First-principles data

With DFT (r2SCAN), we obtain for Hg15Cd16OsO16Se16 (space group #1) an atomic volume of 21 Å³/atom.

With DFT-LDA, we obtain for ZrTaN (space group #129) (compare: mixture) a volume in the local-density approximation of 13.87 Å³/atom and a LDA formation energy of -1.393 eV atom⁻¹.

With spin-polarised G0W0 from r²SCAN, we obtain for La2MnTiO6 (space group #14) (start: r²SCAN) a G0W0 quasiparticle energy of the lowest unoccupied d level measured from EC (r2SCAN start) of 0.00 eV.

With DFT (PBEsol), we obtain for the (130) surface of Zr3GaC (space group Cmcm) a workfunction of 3.9 eV.

Calculations on interstitial N (N_i) in MoN2 (molybdenum dinitride) (space group #187) with DFT (r2SCAN) yield a binding energy for single-N insertion of -6.15 eV, a lattice volume expansion due to a single nitrogen interstitial of 10.0 Å3 and a change in total magnetic moment of the cell on adding one N atom of 1 μ_B.

With DFT (r2SCAN), we obtain for CaRuO4 (space group #2) a calculated minimum direct energy gap of 0.97 eV.

With B3LYP, we obtain for MnIn8Si7O28 (space group Cm) a ρ of 4.93 g/cm^3 and an energy above the convex hull of competing phases of 28 meV/atom.

Calculations on the (310) surface of Bi2SiO5 (space group Cmc21) with HSE06, as a correction to r²SCAN+rVV10 yield a HSE06-calculated ionization energy (IE) of 7.31 eV and a HSE06 electron affinity of 3.27 eV.

Calculations on a (114)-oriented surface of Ba3Au4Ga4 (space group #71) with DFT (r2SCAN) yield a specific surface energy of 0.6 J/m2.

Calculations on Ho2NiSi3 (space group #69) with DFT (r2SCAN) (remark: 4f levels left out) yield a calculated bandgap of 0.0 eV.

With DFT (r2SCAN), we obtain for MnFe6Co (space group #166) an incompressibility of 166 GPa.

With r²SCAN+rVV10, we obtain for a (0001)-oriented surface of TbZnPO (space group #166) (remark: 4f levels left out) a semi-local DFT electron affinity (EA) of 2.91 eV and a semilocal IP of 4.44 eV.

Calculations on Ba5Nb4O15 (space group P-3m1) with G0W0 from r²SCAN (with r²SCAN's spin-orbit coupling added) yield a smallest vertical gap minus band gap by single-shot GW including spin-orbit effects of 0.00 eV.

With r²SCAN+rVV10, we obtain for a (112)-oriented surface of Mg2GeSe4 (space group #82) a specific surface energy of 0.6 J/m2.

Calculations on Sn on As's site in Ge2As2Se5 (space group P-3m1) with r²SCAN+rVV10, against HSE06's band edges yield an EC − ED of 0.47 eV, an acceptor ionisation energy (EA − EV) of 0.27 eV and a deepest defect energy level (above the VBM or below the CBM, whichever is closer) of 0.27 eV.

With r²SCAN+rVV10, we obtain for CaLa2S4 (calcium lanthanum sulfide) (space group #122) a magnetization M of 0.0 μB/atom.

Calculations on a (110)-oriented surface of Heusler MgNi2In (no spin) with DFT (r2SCAN) yield a workfunction of 4.3 eV.

Calculations on a (111)-oriented surface of La2AgSi3 (space group #69) with RPBE (remark: on (111), next to La and Si) yield a RPBE activation energy for N2 dissociation from the gas phase of 0.93 eV.

Calculations on Ga24HfSi5O48 (space group #10) with r²SCANh yield a magnetization M of 0.0 μB/atom.

Calculations on Zr2GaN (space group P63/mmc) with hybrid DFT (HSE06) yield an atomic volume of 16 Å³/atom.

With DFT (r2SCAN), we obtain for a (211)-oriented surface of SrMg4Sn2 (space group #136) a workfunction of 3.6 eV.

Calculations on Ba2CoF6 (space group #139) with DFT (r2SCAN) yield an atomic volume of 15 Å³/atom.

Calculations on a neutral vacant Bi site (Va_Bi) in Ca3Pd6Bi5 (space group #71) (Bi-rich) with DFT (r2SCAN) yield an E_form of 1.5 eV.

Calculations on Bi2PdO4 (space group #130) with DFT (r2SCAN) yield a minimum anti-site pair energy of 2.14 eV.

Calculations on KAsO3 (space group P-1) with hybrid DFT (HSE06) yield a calculated bandgap of 5.4 eV.

With DFT (r2SCAN), we obtain for Cu2ZnSiSe3S (space group #8) an ionisation energy of a hydrogen-like donor of 21.2 meV, an effective Bohr radius of a hydrogenic donor of 33.1 angstrom and a static permittivity εs in the screened Coulomb potential of a point charge of 10.3.

With DFT (r2SCAN), we obtain for H in an interstitial position (H_i) in Ti2SiC MAX phase a binding energy for single-H insertion of -0.32 eV, a lattice volume expansion due to a single hydrogen interstitial of 1.3 Å3 and a change in total magnetic moment of the cell on adding one H atom of 0.00 μ_B.

With r²SCAN+rVV10, we obtain for Cs3CdTe3 (space group P-1) a ρ of 4.89 g/cm^3, an energy above the convex hull of competing phases of 45 meV/atom and a cohesive energy of 2.65 eV atom⁻¹.

Calculations on LiTlTe2 (space group #122) with r²SCAN+rVV10 yield an E_form of -0.5 eV atom⁻¹.

Calculations on a (111)-oriented surface of AgBe16Sn15As32 (space group #81) with DFT (r2SCAN) yield a specific surface energy of 0.8 J/m2.

Calculations on Sr16Ge7O28(PO4) (space group #1) with r²SCANh yield an E_form of -2.8 eV atom⁻¹.

With DFT (r2SCAN), we obtain for KTiTaO5 (space group Pnma) an incompressibility of 79 GPa.